| Formula | Symmetry | Method | Remark | Result |
|---|---|---|---|---|
| Cu2Ag3Au2 | Cmmm | r2SCAN meta-GGA | - | mean Bader basin volume V_Bader of Cu 11.3 Å3; mean Bader basin volume V_Bader of Ag 16.5 Å3; mean Bader basin volume V_Bader of Au 19.1 Å3 |
| Mg2Co3Cu | R-3m | r2SCAN meta-GGA | - | unscreened plasma frequency 6.02 eV; Fermi-surface rms average of v_F 5.32 ×10⁵ m/s; interconnect figure of merit ρλ 8.91 ×10⁻¹⁶ Ω m²; lowest plasma frequency ω_p 5.59 eV; maximum Drude plasma frequency 6.23 eV; ρλ product along the best axis 7.80 ×10⁻¹⁶ Ω m² |
| Sc5Rh4Si6 | Immm | r2SCAN meta-GGA | - | average interband dielectric loss factor ε″ over the 800–2500 nm band 26 |
| BaRuIrSi2 | I-4m2 | r2SCAN meta-GGA | metallic, and in good metals electrons carry most of the heat | Pugh's ductility index (B/G) 1.29; longitudinal sound velocity 4.48 km s⁻¹; shear sound velocity 2.77 km s⁻¹; average elastic wave velocity v_m 3.05 km s⁻¹; θ_D 333 K; glass limit of κ_lat 0.75 W/(m·K) |
| Sr5NbN5 | Pbcm | r2SCAN meta-GGA | - | shear modulus 36.9 GPa; Young's modulus (Y) 95.6 GPa; Poisson ratio (ν) 0.30; mass density 4.74 g/cm3; K 78.4 GPa; universal elastic anisotropy (A_U) 0.40 |
| Ag2PS5 | Cm | r2SCAN+rVV10 | - | stiffness matrix element C44 13.5 GPa; stiffness matrix element C55 12.0 GPa; stiffness matrix element C66 7.5 GPa; stiffness matrix element C15 6.7 GPa; stiffness matrix element C25 0.5 GPa; stiffness matrix element C35 2.3 GPa |
| TbRuGa3 | Pm-3m | r2SCAN meta-GGA | - | absorptive part of the interband relative permittivity at 0.5 eV 43; absorptive part of the interband relative permittivity at 0.75 eV 25; absorptive part of the interband relative permittivity at 1 eV 17; absorptive part of the interband relative permittivity at 1.25 eV 18; absorptive part of the interband relative permittivity at 1.5 eV 25; absorptive part of the interband relative permittivity at 2 eV 22 |
| Ga2VBr8 | C2/m | r2SCAN+U+rVV10 | - | stiffness matrix element C44 5.6 GPa; stiffness matrix element C55 8.3 GPa; stiffness matrix element C66 7.2 GPa; stiffness matrix element C15 -2.8 GPa; stiffness matrix element C25 0.6 GPa; stiffness matrix element C35 1.0 GPa |
| Sr3Al4Si2 | C2/m | r2SCAN meta-GGA | - | shear modulus 40.6 GPa; Young's modulus (Y) 96.2 GPa; Poisson ratio (ν) 0.19; mass density 3.02 g/cm3; K 48.3 GPa; universal elastic anisotropy (A_U) 0.35 |
| GdCuO3 | R-3c | r2SCAN meta-GGA | - | incompressibility 187 GPa |
| BaCoPuO5 | C2/c | r2SCAN+U | - | Co spin moment magnitude (with SOC) 2.44 μB; Pu spin moment magnitude (with SOC) 1.97 μB; total m_s (with SOC) 4.87 μB per formula unit |
| RbLi6OsO6 | R-3m | r2SCAN meta-GGA | - | volume per atom 10.0 Å3/atom |
| MnAgZn2 | P4/mmm | r2SCAN meta-GGA | - | absorptive part of the interband relative permittivity at 0.5 eV 85; absorptive part of the interband relative permittivity at 0.75 eV 48; absorptive part of the interband relative permittivity at 1 eV 50; absorptive part of the interband relative permittivity at 1.25 eV 32; absorptive part of the interband relative permittivity at 1.5 eV 16; absorptive part of the interband relative permittivity at 2 eV 10 |
| Ba2SiP2 | P2_1/c | r2SCAN+rVV10 shifted to the HSE06 gap | - | 589 nm index of refraction with vibration direction approximately normal to (100) 2.38; refractive index along the b axis at 589 nm 3.47; RI at 589 nm (4° from the c axis) 3.87 |
| BaMg2PtZn | I4mm | r2SCAN meta-GGA | - | shortest Pt–Zn distance 2.62 angstrom; shortest Mg–Pt distance 2.73 angstrom; shortest Ba–Zn distance 3.42 angstrom |
| LiNiGeO4 | Imma | r2SCAN+U | - | net spin moment 0.14 μB/atom |